Computed values

HSE12s gives CoRuAu2 [I-4m2] a lowest optical-branch frequency at the BZ center (negative for an imaginary mode) of 80.87 1/cm.